Calculated properties

intermediate of the gas-phase ligand exchange Ru(Me-amd)2(CO)2 + Al(CH3)3 → Ru(Me-amd)(CH3)(CO)2 + Al(Me-amd)(CH3)2, singlet, with both the old and the new bonds; Me-amd: N,N'-dimethylacetamidinate by ωB97X-D3(BJ) → distance between the Ru and N atoms whose bond is broken in the reaction 2.19 Å, Mayer bond order of the Ru–N bond broken in the reaction 0.35, distance between the Al and C atoms whose bond is broken in the reaction 2.28 Å, Mayer bond order of the Al–C bond broken in the reaction 0.30, Ru–C distance (bond formed in the reaction) 2.14 Å, MBO of the Ru–C bond that forms in the reaction 0.85
gas-phase reaction Ru(cyclo[CHCHCHCHN])(EtCp) + Si(NH2)4 → Ru(EtCp)(NH2) + Si(NH2)3(cyclo[NCHCHCHCH]), second reactant: a molecular model of an amino group; surface modeled: silicon nitride by ωB97X-D3(BJ) → distance between the newly bonded Ru and N atoms in the first product 1.91 Å, first-product Mayer bond order for the newly created Ru–N bond 0.88, Hirshfeld charge q(Ru) in the first product 0.33 e, Si–N internuclear separation for the new bond in the second-listed product 1.76 Å, MBO(Si–N) for the new bond in the second product 0.95, net charge on Si in the second product from Hirshfeld population analysis 0.50 e
gas-phase reaction Ru(cyclo[CHCHCHCHN])(EtCp) + SiF(OSiH3)3 → Ru(EtCp)F + Si(OSiH3)3(cyclo[NCHCHCHCH]), second reactant: a molecular model of a fluoride; surface modeled: silica by ωB97X-D3(BJ) → reacting Ru-N bond length in reactant 1 2.18 Å, Mayer bond order of the first reactant's reacting ruthenium–nitrogen bond 0.42, q(Ru) (Hirshfeld, reactant 1) 0.31 e, length of the reacting Si–F bond in the second reactant 1.58 Å, second-reactant Mayer bond order for the Si–F bond that undergoes reaction 1.22, Hirshfeld charge of the reacting Si atom in the second reactant 0.63 e
gaseous Ru(NMe2)⁻, triplet, anion of: (dimethylamido)ruthenium by ωB97X-D3(BJ) → Ru-N internuclear distance 1.937 Å
an intermediate of the gas-phase ligand exchange Ru(Me-amd)2(CO)2 + Si2H6 → RuH(Me-amd)(CO)2 + CH3NC(CH3)N(CH3)SiH2SiH3, singlet, with both the old and the new bonds; Me-amd: N,N'-dimethylacetamidinate by ωB97X-D3(BJ) → distance between the Ru and N atoms whose bond is broken in the reaction 2.14 Å, Mayer bond order of the Ru–N bond broken in the reaction 0.36, distance between the Si and H atoms whose bond is broken in the reaction 1.67 Å, Mayer bond order of the Si–H bond broken in the reaction 0.42, Ru–H distance (bond formed in the reaction) 1.67 Å, MBO of the Ru–H bond that forms in the reaction 0.50
the gas-phase protolysis RuF5 + N2H4 → Ru(NH2NH)F4 + HF by ωB97X-D3(BJ) (remark: spin-contaminated) → distance between the newly bonded Ru and N atoms in the first product 1.84 Å, first-product Mayer bond order for the newly created Ru–N bond 1.13, Hirshfeld charge q(Ru) in the first product 0.79 e
gaseous Ru(NH2)2⁺, doublet, cation of: diamidoruthenium by ωB97X-D3(BJ) → ruthenium–nitrogen distance (centre to ligand) 1.808 Å, nitrogen–ruthenium–nitrogen angle 114 °
the gas-phase reaction Ru(cyclo[CHCHCHCHN])(EtCp) + Si(NH2)4 → Ru(NHSi(NH2)3)(EtCp) + cyclo[CHCHCHCHNH], second reactant: a molecular model of an amino group; surface modeled: silicon nitride by ωB97X-D3(BJ) → reacting Ru-N bond length in reactant 1 2.18 Å, Mayer bond order of the first reactant's reacting ruthenium–nitrogen bond 0.42, q(Ru) (Hirshfeld, reactant 1) 0.31 e, length of the reacting H–N bond in the second reactant 1.01 Å, second-reactant Mayer bond order for the H–N bond that undergoes reaction 0.95